Simulation summary

| crystal | case | theory | remark | result |
|---|---|---|---|---|
| clean Cu(111) surface | reaction SiC4H11* → C4H9* + SiH* + H* at a full inhibitor layer of butylsilane (bound by SiH3(nBu) → SiC4H11* + ½ H2; 6.1 per nm²), supercell area of 1.48 nm² | rev-vdW-DF2//r2SCAN+rVV10 | r2SCAN+rVV10 missed its lab check on layers' densities and losses; a higher saddle may lie on the way; a surface atom is also pulled from its site | activation barrier 2.02 eV |
| a-HfO2 with a surface OH coverage of 6.7 per nm² | reaction [C5H7O2]* + Hf(MeCp)2Me2 → Me* + [C5H7O2]Hf(MeCp)2Me* (Hf(MeCp)2Me2 = dimethylbis(methylcyclopentadienyl)hafnium) at a full inhibitor layer of acetylacetone (enol) (bound by Hacac + OH* → C5H7O2* + H2O; 3.3 per nm²), less one molecule per cell,, supercell area of 1.19 nm² | r2SCAN+rVV10 | not checked against measurements; one patch of a glass that a learned potential made | reaction energy (from the separated reactants to the adsorbed products) 0.39 eV |
| a-SiO2 with a surface OH coverage of 4.1 per nm² | reaction O-H* + Al(iBu)3 → O-Al(iBu)2* + isobutane (Al(iBu)3 = triisobutylaluminium) at a full inhibitor layer of (dimethylamino)trimethylsilane (bound by SiMe3(NMe2) + H* → SiC3H9* + C2H7N; 2.8 per nm²), lateral cell area 1.45 nm², under 10 Pa of gas | transition-state theory on r2SCAN+rVV10 | not checked against measurements; one patch of a glass that a learned potential made; the slab has a lower form; with estimated vibrations | log10 of the rate constant of desorption of the gaseous product in s⁻¹ (250 °C) 12.3; log10 of the reaction probability per collision (250 °C) -17.4 |
| clean W(110) surface | reaction Hf(NMe2)4 → C8H23HfN4* + H* (by C-H scission; Hf(NMe2)4 = tetrakis(dimethylamido)hafnium) at a full inhibitor layer of acetone (bound by acetone → C3H5O* + ½ H2; 4.7 per nm²), lateral cell area 1.48 nm², under 10 Pa of gas | transition-state theory on optB88-vdW//r2SCAN+rVV10 | not checked against measurements; an unconfirmed saddle; with estimated vibrations | log10 of the rate constant of the reaction from the adsorbed state in s⁻¹ (250 °C) -8.7 |
| bare TiN(100) slab | Mo(CO)6 adsorbed on a full inhibitor layer of hexafluoroacetylacetone (enol) (bound by Hhfac → C5HO2F6* + ½ H2; 2.8 per nm²), supercell area of 1.78 nm² | transition-state theory on r2SCAN+rVV10 | not checked against measurements; its electronic state is in doubt; with estimated vibrations | log10 of the rate constant of molecular desorption in s⁻¹ (150 °C) 12.2 |
| clean Ru(0001) surface | reaction Ru(tmm)(CO)3 → C7H5O3Ru* + H* (by C-H scission; Ru(tmm)(CO)3 = tricarbonyl(trimethylenemethane)ruthenium) at a full inhibitor layer of 1,3-diisopropylimidazol-2-ylidene (bound by IiPr → C9H15N2* + ½ H2; 1.9 per nm²), supercell area of 1.57 nm² | optB88-vdW//r2SCAN+rVV10 | not checked against measurements; the inhibitors move aside, over an unknown barrier | transition-state energy (relative to the separated reactants) 0.81 eV; activation barrier (from the adsorbed state) 1.39 eV; shift of the transition-state energy by the inhibitor (inhibited less uninhibited surface, each at its best site) 3.53 eV; reaction energy (from the separated reactants to the adsorbed products) 0.17 eV |